Compound, Symmetry, Theory, Result
tetragonal Ru4CoZr5, "P4/mmm, No. 123", DFT (r2SCAN), nearest neighbours (Zr–Co) 2.80 Å; nearest neighbours (Zr–Ru) 2.81 Å
hexagonal PtHf6Te2, "P-62m, No. 189", DFT (r2SCAN), nearest neighbours (Hf–Pt) 2.67 Å; nearest neighbours (Hf–Te) 2.94 Å
La3Ir2In3, C2/m, DFT (r2SCAN), nearest neighbours (Ir–In) 2.70 Å; nearest neighbours (La–Ir) 2.73 Å; nearest neighbours (La–In) 3.30 Å; nearest neighbours (In–In) 3.39 Å
MoNi12Al3, P4/mmm, DFT (r2SCAN), nearest neighbours (Ni–Al) 2.46 Å; nearest neighbours (Ni–Ni) 2.48 Å; nearest neighbours (Mo–Ni) 2.51 Å
V4NiAuC2, P-6m2, DFT (r2SCAN), nearest neighbours (V–C) 1.99 Å; nearest neighbours (V–Ni) 2.55 Å; nearest neighbours (V–Au) 2.81 Å
orthorhombic C5H9NO2, "P2_12_12_1, No. 19", r2SCAN+rVV10, nearest neighbours (H–N) 1.02 Å; nearest neighbours (C–H) 1.09 Å; nearest neighbours (C–O) 1.24 Å
monoclinic Y2DyCs3S6, "C2/m, No. 12", r2SCAN+rVV10, nearest neighbours (Dy–S) 2.76 Å; nearest neighbours (Y–S) 2.77 Å; nearest neighbours (Cs–S) 3.46 Å
monoclinic RhCu2SeS2, "C2/m, No. 12", DFT (r2SCAN), nearest neighbours (Cu–S) 2.22 Å; nearest neighbours (Cu–Se) 2.35 Å; nearest neighbours (Rh–S) 2.36 Å
tetragonal UPaLi2N4, "I-4m2, No. 119", DFT (r2SCAN), nearest neighbours (Li–N) 2.24 Å; nearest neighbours (U–N) 2.24 Å; nearest neighbours (Pa–N) 2.26 Å
rhombohedral In2Au2Pd, "R-3m, No. 166", DFT (r2SCAN), nearest neighbours (Pd–In) 2.83 Å; nearest neighbours (Au–Au) 2.86 Å
orthorhombic TcMg2LiN4, "Pmn2_1, No. 31", DFT (r2SCAN), nearest neighbours (Tc–N) 1.79 Å; nearest neighbours (Mg–N) 2.05 Å; nearest neighbours (Li–N) 2.07 Å
Co3Ga, Fm-3m, DFT (r2SCAN), nearest neighbours (Co–Co) 2.46 Å; nearest neighbours (Co–Ga) 2.46 Å